Calculated properties

A surface Zn atom (bonded to 3 O, and to Cl of the adsorbate; 1.6 Å below the adsorbate-free surface's top heavy atom) beside intact adsorbed TiCl4 on clean amorphous InGaZnO₄ surface (areal coverage of 0.86 per square nanometer) was studied in r2SCAN ΔSCF on r2SCAN+rVV10 geometries (remark: its lab check passed, but had no case like this; one small patch, and a learned potential made the glass), where its Zn 2p3/2 binding energy shift relative to the substrate peak equals 0.51 eV, its initial-state contribution to the Zn 2p3/2 core-level shift relative to the substrate peak equals 0.54 eV and its ΔBE_final(Zn 2p3/2) vs. substrate peak equals -0.03 eV. Within r2SCAN-D4/SMD//B3LYP-D4 with 12 explicit outer waters, the aqueous-phase complex formation equilibrium [In(H₂O)₆]³⁺ + HO₂⁻ ⇄ [In(HO₂)(H₂O)₅]²⁺ + H₂O (ligand, in any protonation state: peroxide) (remark: the same calculation in ωB97M-V/SMD missed its lab check; the method's mean absolute error on like measurements is 1.9 log units) is found to have a log10 of the stability constant at 25 °C of 6.5. the gas-phase ion-pair formation e⁻ + C2F3Cl → CFCl⁺ + CF2⁻ + e⁻ (parent molecule: chlorotrifluoroethylene) was studied in PBE0-D3(BJ)//ωB97X-D3(BJ) (remark: not checked against measurements), where its minimum energy thermochemically required for the reaction at 0 K equals 13.43 eV. Within ωB97M-V//ωB97X-D3(BJ), the gas-phase dissociation SnEtCl3⁻ → SnCl3⁻ + C2H5 (remark: not checked against measurements) is found to have a dissociation energy at 0 K of 0.43 eV. the aqueous cleavage of the Si-Si bond of Si(SiH3)(OH)2-SiH3 (a cluster model of silicon) by H2F3⁻ (3 further explicit waters, etchant at 1 mol/L, associative path) was studied in LC-ωPBE-D3(BJ)/SMD//B3LYP-D4 (remark: this method missed its lab check), where its complexation free energy at 25 °C (reactant complex minus separated reactants) equals 16.6 kJ/mol, its free energy of TS1 with respect to the isolated reactants at 25 °C (Si–F formation with 3 H transfers) equals 51.6 kJ/mol, its G(adduct intermediate) − G(separated reactants) at 25 °C equals 36.9 kJ/mol, its TS2 free energy relative to the sum of the isolated reactants (Si-Si breaking, transfer of 4 H, T = 25 °C) equals 72.3 kJ/mol and its relative Gibbs energy of the post-reaction complex (25 °C, separated reactants as zero) equals -100.7 kJ/mol. A full inhibitor layer of HCOOH (bound by HCOOH → CHO2* + ½ H2) on clean (110) facet of W (7.4 molecules per nm² in a 1.48 nm² surface cell) was studied in r2SCAN+rVV10 (remark: the full layer is bonded otherwise than a lone molecule), where its maximum pinhole diameter after loss of the most weakly bound molecule equals 2.2 Å, its fractional coverage based on van der Waals radii equals 0.95, its largest opening diameter equals 0.5 Å and its mean height of the topmost atoms of the molecules above the surface equals 3.8 Å. In on Hf's site in monoclinic HfO2 (P21/c) was studied in HSE, where its nearest-neighbour In–O distance, charge state +2 equals 2.06 Å, its In off-site displacement, q = +2 equals 0.28 Å, its nearest-neighbour In–O distance, charge state +1 equals 2.06 Å, its In off-site displacement, q = +1 equals 0.14 Å, its nearest-neighbour In–O distance, charge state -1 equals 2.09 Å and its In off-site displacement, q = -1 equals 0.05 Å. Within HSE06 on r2SCAN geometries, an O atom (bonded to 2 In and 1 Ga at 1.83 to 2.20 Å) in amorphous In-Ga oxide (In:Ga = 2:1) (defect-free, quenched sample 1) (remark: such values missed their lab check; a learned potential made the glass) is found to have a ¹⁷O quadrupolar coupling constant C_Q of 5.59 MHz. SiOBr⁻ formation by gas-phase elimination of atomic H from Si(O)HBr⁻ was studied in ωB97M-V//ωB97X-D3(BJ) (remark: not checked against measurements), where its dissociation energy at 0 K equals 1.48 eV. A recoil event initiated on the carbon sublattice of cubic carborundum (F4̄3m) (184-atom simulation box at 0 K, one trajectory at recoil energy 39.1 eV, 4 bonded Si neighbours, knock-on along [0.32 -0.48 1] at 26° to the direction towards one of them, Si atom 1.7 Å forward along the recoil axis and 0.8 Å off it) was studied in RPBE on r2SCAN geometries (remark: not checked against measurements), where its trajectory's peak potential energy above that of the defect-free crystal equals 27.40 eV. Within ωB97M-V with measured sublimation enthalpies and rev-vdW-DF2's formation energy of the solid, 4 IrF₆ (g) + 11 SiH₃CH₃ (g) → Ir₄Si₅ (s) + 6 SiF₄ (g) + 11 H₂ (g) + 11 CH₄ (g) (remark: this method missed its lab check) is found to have a change in enthalpy on reaction, ΔH, at 298 K of -70.69 eV. the unimolecular decomposition of the free COI₂ cation to O + CI₂⁺ was studied in ωB97M-V//ωB97X-D3(BJ) (remark: not checked against measurements), where its dissociation energy at 0 K equals 6.01 eV. Within r2SCAN+rVV10, one Li atom on suspended single-layer 1H-WSe₂ with two vertically aligned Se vacancies, one per face (saddle-point geometry for through-sheet diffusion) (remark: the path crosses beside the opening) is found to have an out-of-plane distance from the centre plane of the sheet of 0.35 Å, a net Bader charge of Li of 0.80 e, an atomic moment of lithium by Hirshfeld analysis of 0.04 Bohr magnetons, a total spin magnetic moment of 1 Bohr magnetons, a minimum Li–W distance of 2.27 Å and a minimum Li–Se distance of 2.31 Å. The reaction [C4H9O3P]H* + Ru(EtCp)2 → [C4H9O3P]Ru(EtCp)* + EtCpH (Ru(EtCp)2 = bis(ethylcyclopentadienyl)ruthenium) at a full inhibitor layer of butylphosphonic acid (bound by BuPO3H2 → PC4H10O3* + ½ H2; 5.6 per nm²) on clean TiN(100) (cell footprint 1.78 nm²) was studied in rev-vdW-DF2//r2SCAN+rVV10 (remark: not checked against measurements; from a constrained structure, not a true saddle), where its apparent barrier (transition state vs. separated reactants) equals 9.11 eV. orthorhombic La₃Pt₄Zn₄ (Immm) (crystal structure from r²SCAN, cell edges a, b, c in order of increasing length) was studied in HSE06 + Boltzmann transport with a constant mean free path (remark: not checked against measurements), where its Δρ⊥/ρ0 (orbital, averaged over three axes, Bλ = 100 T·nm) equals 2.9 %, its Δρ⊥/ρ0 (orbital, averaged over three axes, Bλ = 1000 T·nm) equals 62 %, its three-axis-averaged longitudinal orbital magnetoresistance at Bλ = 100 T·nm equals 1.5 % and its three-axis-averaged longitudinal orbital magnetoresistance at Bλ = 1000 T·nm equals 21 %. Within HSE06 on r2SCAN geometries, an O atom (bonded to 3 In and 1 Ga; 3.48 Å from the defect) at an O vacancy (charge 0; the missing O was bonded to 3 In; nearest metals In at 1.9 Å, In at 2.0 Å, In at 2.3 Å, In at 3.5 Å and In at 3.8 Å) in amorphous phase of In-Ga-Zn-O with 10:1:1 cation stoichiometry (remark: such values missed their lab check; a learned potential made the glass; it may ionize in a larger cell; the sign means little, as η is near 1) is found to have a ¹⁷O quadrupolar coupling constant C_Q of -1.95 MHz. the aqueous cleavage of the B-O bond of B(OH)2-OSi(OH)3 (a cluster model of borosilicate glass) by NH2OH (by its O) (3 further explicit waters, etchant at 1 mol/L, associative path) was studied in ωB97M-V/SMD//B3LYP-D4 (remark: this method missed its lab check), where its complexation free energy at 25 °C (reactant complex minus separated reactants) equals 13.4 kJ/mol, its Gibbs free energy of the first transition state (B-O bond formation) relative to the separated reactants at 25 °C equals 36.3 kJ/mol, its relative Gibbs energy of intermediate 1 (adduct, 25 °C, separated reactants = 0) equals 2.4 kJ/mol, its G(TS2) − G(separated reactants) for H transfer at 25 °C equals 48.3 kJ/mol, its G(INT2, adduct) − G(separated reactants) at 25 °C equals 47.8 kJ/mol and its relative Gibbs energy of TS3 (B-O scission, 25 °C, separated reactants = 0) equals 49.6 kJ/mol. Within HSE06 on r2SCAN+rVV10 geometries, the (112̄0)-plane 180° domain wall of wz-InN (armchair domain wall between opposite polarities, +4% biaxial strain transverse to the polar axis) (remark: not checked against measurements; small changes of the gap are unreliable) is found to have a calculated bandgap energy (of a single domain, on the supercell's k-mesh) of 0.5 eV, a calculated bandgap energy (with the walls, on the supercell's k-mesh) of 0.5 eV, a valence-band offset relative to a single domain of 0.00 eV and an Ec − Ec(single domain) of 0.01 eV. A Mg atom (in C16H36MgN4; bonded to 2 N, and to 2 O of the surface) of reacted bis(N,N'-diisopropylacetamidinato)magnesium (turned into C16H36MgN4 (with H2 from the slab, on O)) on (101) face of alpha-cristobalite SiO₂ carrying 4.9 hydroxyls per square nanometre as single silanols (areal coverage of 0.61 per square nanometer) was studied in PBEsol ΔSCF on r2SCAN+rVV10 geometries (remark: its lab check passed, but had no case like this; its calibration, in a metal, may not carry over; other products may be lower), where its EB(Mg 2p3/2) (adsorbate-free surface E_vac = 0, calibrated to one experimental line) equals 55.56 eV. A surface Al atom (bonded to 7 Al, and to Si of the adsorbate; 0.3 Å above the adsorbate-free surface's top heavy atom) beside the adsorbed product of the step SiMe3(NMe2) → SiMe3* + NMe2* on bare Al(111) (coverage 0.91 per nm²) was studied in RPBE ΔSCF on r2SCAN+rVV10 geometries (remark: its lab check passed, but had no case like this; the product may have lower forms), where its Al 2p3/2 binding energy (referenced to the Fermi level, calibrated to one measured line) equals 72.50 eV and its Al 2p3/2 binding energy shift relative to the substrate peak equals -0.14 eV. An O atom (bonded to 1 In and 3 Zn; 2.76 Å from the defect) at an O vacancy holding one H (charge +1; as H on metal; the missing O was bonded to 1 In and 3 Zn; nearest metals Zn at 1.6 Å, Zn at 2.3 Å, In at 2.3 Å, Zn at 2.9 Å and Zn at 3.6 Å) in amorphous In-Zn oxide (In:Zn = 1:2) was studied in r²SCAN (remark: not checked against measurements; a learned potential made the glass; includes a lasting rearrangement of the glass; without the cell's charged background, about 0.2 eV higher per unit of positive charge; with the core hole its sign may differ), where its O 1s BE shift (initial state only) vs. mean O BE of the defect-free film equals 0.08 eV and its initial-state ΔBE(O 1s) vs. the same atom without the defect equals 0.03 eV. Within GGA-PBEsol, the Σ25 (534)[11-2] symmetric tilt grain boundary in diamond-cubic Si (remark: not checked against measurements) is found to have a work of separation of the interface of 2.49 J/m^2. An In atom (bonded to 5 O; to 6 O without the defect; 2.24 Å from the defect) at an O vacancy (charge 0; the missing O was bonded to 4 In; nearest metals In at 1.9 Å, In at 2.1 Å, In at 2.2 Å, In at 2.4 Å and Zn at 3.5 Å) in amorphous oxide of In and Zn in the atomic ratio 1:1 was studied in r²SCAN (remark: not checked against measurements; a learned potential made the glass; it may ionize in a larger cell; with the core hole its sign may differ), where its In 1s BE shift (initial state only) vs. mean In BE of the defect-free film equals 0.36 eV and its initial-state ΔBE(In 1s) vs. the same atom without the defect equals 0.16 eV. the gas-phase reaction CrO2Br2 → CrO2Br + Br was studied in a collision-limit estimate on ωB97M(2)//PBE0-D3(BJ) (remark: not checked against measurements), where its log10 of the upper-bound first-order rate constant (s⁻¹) in the high-pressure limit at 200 °C equals -15.7, its log10 of the upper-bound first-order rate constant (s⁻¹) in the high-pressure limit at 300 °C equals -10.0 and its log10 of the upper-bound first-order rate constant (s⁻¹) in the high-pressure limit at 400 °C equals -6.0.